When La4Se5S (Pm) is calculated with AM05, the harmonic average of the effective mass of holes over crystal directions is 0.732 mₑ.

When MgBeZn2Te4 (R3m, rhombohedral) is calculated with LDA+U, the harmonic average of the effective mass of holes over crystal directions is 0.328 mₑ.

We ran r²SCAN+rVV10 on AlPTe3Se (P1, triclinic) and found that its harmonic average of the effective mass of holes over crystal directions is 0.550 mₑ.

We ran r2SCAN on CsSnTe3 (P-1, triclinic) (remark: doubtful) and found that its harmonic average of the effective mass of holes over crystal directions is 1.028 mₑ.

When Sr3SSe2 (Immm, orthorhombic) is calculated with LDA, the harmonic average of the effective mass of holes over crystal directions is 0.415 mₑ.

We ran r2SCAN on ScAgOSe (P4/nmm, tetragonal) and found that its harmonic average of the effective mass of holes over crystal directions is 0.588 mₑ.

When lithium aluminum disulfide (P63/mmc, hexagonal) is calculated with PBEsol, the harmonic average of the effective mass of holes over crystal directions is 0.787 mₑ.

We ran LDA on K2HgBr3Cl (Cm, monoclinic) (remark: doubtful: it relaxed to a cell whose proportions differ from the given one's by over 8%) and found that its harmonic average of the effective mass of holes over crystal directions is 0.824 mₑ.

When K2NaLiZn2S4 (C222, orthorhombic) is calculated with TASK (remark: doubtful), the harmonic average of the effective mass of holes over crystal directions is 1.324 mₑ.

When ZnCd3Te3Se (R3m, rhombohedral) is calculated with PBEsol, the harmonic average of the effective mass of holes over crystal directions is 0.180 mₑ, the VRH shear modulus G is 16.28 GPa, the modulus of elasticity (Hill average) is 43.66 GPa, the elastic stiffness constant C11 is 72.12 GPa and the elastic stiffness constant C12 is 35.74 GPa.

We ran vdW-DF-cx on NaAsTe2 (R-3m, rhombohedral) and found that its harmonic average of the effective mass of holes over crystal directions is 0.403 mₑ, its VRH shear modulus G is 17.94 GPa, its modulus of elasticity (Hill average) is 45.00 GPa, its elastic stiffness constant C11 is 69.51 GPa and its elastic stiffness constant C12 is 18.59 GPa.

When CsRbCaI4 (I4mm, tetragonal) is calculated with r2SCAN, the harmonic average of the effective mass of holes over crystal directions is 1.711 mₑ.